DFT results

a NdPd2Ge(101) slab in Pnma was studied in RPBE (remark: on (101), S next to Nd and Pd, H to Ge), where its energy of H2S's fragments side by side in RPBE equals -1.38 eV.
The (001) surface of Tb5Pd2Sb in I4/mcm was studied in RPBE (remark: on the Sb side of (001), S next to Tb, H to Pd and Tb), where its energy of H2S's fragments side by side in RPBE equals -1.72 eV.